DFT results

With HSE06 with spin–orbit coupling, we obtain for In0.4375Ga0.5625P0.3125Sb0.6875/GaSb on GaSb(001) an electron barrier from the first layer into the second of 0.236 eV and a computed first layer's gap of 0.467 eV.